Calculated properties

Formula  Symmetry  Case  Theory  Remark  Result
sapphire (alumina)  -  interstitial Rh, charge 0, spin 1/2, about C1 symmetry, nucleus: O with 4 Al at 1.91 to 2.06 Å and 1 Rh at 2.26 Å, 2.26 Å from the atom with the most spin  HSE06  -  Np↑ − Np↓ in the atom's PAW sphere 0.040 electrons
trinickel silicide (Ni₃Si)  Pm3̄m  interstitial Ar, another low site, Ar takes a site of Si and pushes that atom out, Ar next to 11 Ni and 2 Si, host Si/Ni displaced off the lattice sites, 0.51 Å from the nearest ideal Si site  RPBE on rescaled r2SCAN geometries  not checked against measurements; the lowest interstitial has a host atom off its site, which may take a high barrier to reach; the small cell strains the interstitial, raising its energy  site energy relative to the r2SCAN minimum, Ar surrounded by 11 Ni and 1 Si with a single Si-on-Ni antisite and displaced host Ni, ZPE-uncorrected 0.01 eV